Computed values

When Au6InY2 in I4/mmm is calculated with r²SCAN, the magnetic moment is 0.0 μB/atom.
We ran r2SCAN+rVV10 on FeSiW in F-43m and found that its magnetic moment is 0.0 μB/atom.
When KDyTe2 in R-3m is calculated with r2SCAN+rVV10 (remark: 4f moments left out), the magnetic moment is 0.0 μB/atom.
We ran HSE06 on As4Hf3 in I-43d and found that its magnetic moment is 0.0 μB/atom.